{"formula": "MgHfS₃ (magnesium hafnium sulfide)", "sg": "R3̄", "case": "wavelength: 248", "xc": "HSE06", "refractive index at 248 nm on HSE06's bands": 2.29, "birefringence at 248 nm on HSE06's bands": 0.587}